Computed values

intermetallic MgZrZn2, (110) surface slab, thickness ≈ 9 Å, Ag substituted for the outermost Mg | PBEsol | density of states within about 0.2 eV of the Fermi level 0.702 states/eV per atom
InGa6P7 (P1), neutral P vacancy (site 3 of 4), 28-atom cell, from the pure elements | r²SCAN+D4 | formation energy 4.03 eV
terbium silver telluride TbAgTe2 (P-42_1m), (100) face, t_film = 3.5 Å | HISS (remark: not the ground state) | ionization energy 5.64 eV
tantalum iridium germanide TaIrGe (F-43m), (110) face, t_film = 6.3 Å | r2SCAN | surface energy 2.59 J/m2
ordered In0.6Ga0.4Te(110) surface (I4/mmm), t_film = 9.1 Å | v2-sregTM | calculated band gap 0.00 eV
Sc2HfNiCu2Al3 (Cm), neutral Sc vacancy, 27-atom cell | HSE06 | density of states within about 0.4 eV of the Fermi level 0.443 states/eV per atom
HfTi5C3 (C2/m), Zr substituting for Hf, 1 in 4 | PBEsol | density of states within about 0.4 eV of the Fermi level 0.686 states/eV per atom
intermetallic Mg9In2Al (P4/mmm), neutral Al antisite on the In site (Al_In), vs. pure elements, 48 atoms/cell | PBEsol | formation energy 0.45 eV
strontium calcium indium nitride SrCaInN (Cmcm) | r²SCAN+SOC | density of states within about 0.2 eV of the Fermi level 0.300 states/eV per atom
hafnium niobium vanadium nitride HfNb2VN4 (P3m1), neutral Nb antisite on the vanadium site (Nb_V), vs. pure elements, 32 atoms/cell | r2SCAN | formation energy -0.57 eV
ordered In0.8Ga0.2As (Cm) | MACE-MPA-0+D3(BJ) (machine-learned potential) | volume 27.6 Å³/atom
ordered Ga0.5Al0.5P(11-20) surface (R-3m), t_film = 9.6 Å | HSE06 (remark: doubtful: it includes the strain energy of another functional's geometry) | surface energy 0.97 J/m2